{"formula": "Ag3CuIn2Sn2", "sg": "Pm", "case": "+0.8% biaxial strain in the (100) plane", "xc": "PBE", "electronic DOS in a window of about ±0.2 eV centered on the Fermi energy [states/eV per atom]": 0.391, "mean biaxial stress (tension positive) [GPa]": 0.445}
{"formula": "hexagonal SrInBi", "sg": "P63/mmc, no. 194", "case": "lattice fixed to that of SrAgBi", "xc": "revTPSS", "electronic DOS in a window of about ±0.2 eV centered on the Fermi energy [states/eV per atom]": 0.576}
{"formula": "monoclinic TaCrP8", "sg": "C2, no. 5", "case": "biaxial ε_∥ = -1%, (001) plane", "xc": "r²SCAN", "electronic DOS in a window of about ±0.2 eV centered on the Fermi energy [states/eV per atom]": 0.237}
{"formula": "trigonal HfSnTe4", "sg": "P-3m1, no. 164", "xc": "r2SCAN+rVV10", "electronic DOS in a window of about ±0.2 eV centered on the Fermi energy [states/eV per atom]": 0.228, "Hill-averaged shear modulus G_H [GPa]": 14.55, "polycrystalline Young's modulus (Hill) [GPa]": 36.87, "C11 [GPa]": 77.08, "C12 [GPa]": 24.43, "C13 [GPa]": 10.99}
{"formula": "rhombohedral TiWCN", "sg": "R3m, no. 160", "case": "at 3 gigapascals", "xc": "PBE", "electronic DOS in a window of about ±0.2 eV centered on the Fermi energy [states/eV per atom]": 0.335, "average band velocity magnitude at E_F [10⁵ m/s]": 6.188}
{"formula": "trigonal VAsBr", "sg": "P3m1, no. 156", "case": "under uniaxial strain of -2% in the [1-100] direction", "xc": "PBE+D3(BJ)", "electronic DOS in a window of about ±0.2 eV centered on the Fermi energy [states/eV per atom]": 0.715, "average band velocity magnitude at E_F [10⁵ m/s]": 2.427, "spin polarization near E_F [%]": 13.78, "largest local spin magnetic moment μ_spin [μ_B]": 0.612, "E(ε) − E(0) [meV per atom]": 2.279, "axial stress under uniaxial loading (tensile positive) [GPa]": -1.779}
{"formula": "monoclinic IrPt3Ge2Si2", "sg": "Pm, no. 6", "xc": "vdW-DF-cx", "electronic DOS in a window of about ±0.2 eV centered on the Fermi energy [states/eV per atom]": 0.261}
{"formula": "NbMoSe4", "case": "sheet", "xc": "PBE", "electronic DOS in a window of about ±0.2 eV centered on the Fermi energy [states/eV per atom]": 0.663}
{"formula": "tetragonal Nd2MnO4", "sg": "I4/mmm, no. 139", "xc": "LDA+U", "remark": "doubtful: the cells may be in different spin or electronic states, so their differences needn't come from the stated change", "electronic DOS in a window of about ±0.2 eV centered on the Fermi energy [states/eV per atom]": 0.428, "spin polarization near E_F [%]": -66.95, "largest local spin magnetic moment μ_spin [μ_B]": 3.143}
{"formula": "hexagonal Pt6Ge2Si", "sg": "P-62m, no. 189", "case": "uniaxial [1-100] strain of +2%, laterally clamped", "xc": "r²SCAN", "electronic DOS in a window of about ±0.2 eV centered on the Fermi energy [states/eV per atom]": 0.195}
{"formula": "Hf4W", "sg": "P-3m1", "case": "at 0.5 GPa", "xc": "LDA", "electronic DOS in a window of about ±0.2 eV centered on the Fermi energy [states/eV per atom]": 0.971}
{"formula": "monoclinic CoPt3Si4", "sg": "Pm, no. 6", "case": "+1.5% shear, axes [010] and [001]", "xc": "LDA", "electronic DOS in a window of about ±0.2 eV centered on the Fermi energy [states/eV per atom]": 0.267}
{"formula": "CsCl-type MgSc", "case": "under uniaxial strain of -2% in the [110] direction", "xc": "r²SCAN", "electronic DOS in a window of about ±0.2 eV centered on the Fermi energy [states/eV per atom]": 1.080, "average band velocity magnitude at E_F [10⁵ m/s]": 3.467, "E(ε) − E(0) [meV per atom]": 2.092, "axial stress under uniaxial loading (tensile positive) [GPa]": -1.426}
{"formula": "trigonal GaBSb2", "sg": "P3m1, no. 156", "case": "lattice fixed to that of InBSb2", "xc": "PBEsol", "electronic DOS in a window of about ±0.2 eV centered on the Fermi energy [states/eV per atom]": 0.170, "average band velocity magnitude at E_F [10⁵ m/s]": 4.209}
{"formula": "hexagonal AlPNAs", "sg": "P-6m2, no. 187", "xc": "SCAN", "electronic DOS in a window of about ±0.2 eV centered on the Fermi energy [states/eV per atom]": 0.617, "average band velocity magnitude at E_F [10⁵ m/s]": 4.186}
{"formula": "hexagonal ScN", "sg": "P63/mmc, no. 194", "case": "initially P-3m1", "xc": "PBE", "electronic DOS in a window of about ±0.2 eV centered on the Fermi energy [states/eV per atom]": 0.080, "Hill-averaged shear modulus G_H [GPa]": 104.9, "polycrystalline Young's modulus (Hill) [GPa]": 265.4, "relative energy (rocksalt phase = 0) [meV per atom]": 255.5, "Voigt-Reuss-Hill Poisson ratio ν_VRH": 0.265, "longitudinal sound velocity v_l (polycrystalline) [km s⁻¹]": 8.809}
{"formula": "TiFeO3", "sg": "R3c", "case": "+0.75% biaxial strain in the (0001) plane", "xc": "LDA", "remark": "doubtful", "electronic DOS in a window of about ±0.2 eV centered on the Fermi energy [states/eV per atom]": 0.412, "spin polarization near E_F [%]": -100}
{"formula": "tetragonal La2NiZnSb4", "sg": "P-4m2, no. 115", "xc": "PBE", "electronic DOS in a window of about ±0.2 eV centered on the Fermi energy [states/eV per atom]": 0.340}
{"formula": "SrCaRu2O6", "sg": "Amm2", "case": "-0.8% uniaxial strain along [001]", "xc": "PBEsol", "remark": "doubtful: the k-mesh, or the interpolation on it, may be too coarse", "electronic DOS in a window of about ±0.2 eV centered on the Fermi energy [states/eV per atom]": 0.671, "largest local spin magnetic moment μ_spin [μ_B]": 0.001}
{"formula": "NbSSe", "case": "sheet, +0.75% biaxial strain in its plane", "xc": "r²SCAN", "electronic DOS in a window of about ±0.2 eV centered on the Fermi energy [states/eV per atom]": 0.947, "E(ε) − E(0) [meV per atom]": 1.488, "mean in-plane 2D stress (positive = tensile) [N/m]": 1.015}
{"formula": "trigonal NbWS3Se", "sg": "P3m1, no. 156", "case": "biaxial ε_∥ = -2%, (0001) plane", "xc": "LDA", "electronic DOS in a window of about ±0.2 eV centered on the Fermi energy [states/eV per atom]": 0.482}
{"formula": "orthorhombic ZrTaGe2", "sg": "Pmm2, no. 25", "case": "uniaxial [010] strain of -2.4%, laterally clamped", "xc": "WC", "electronic DOS in a window of about ±0.2 eV centered on the Fermi energy [states/eV per atom]": 0.536}
{"formula": "monoclinic CoPtPd2Si4", "sg": "Pm, no. 6", "case": "under uniaxial strain of +2% in the [010] direction", "xc": "PBE", "electronic DOS in a window of about ±0.2 eV centered on the Fermi energy [states/eV per atom]": 0.281}
{"formula": "Sr2NbSnO6", "sg": "P4/mmm", "xc": "PBE", "electronic DOS in a window of about ±0.2 eV centered on the Fermi energy [states/eV per atom]": 0.144}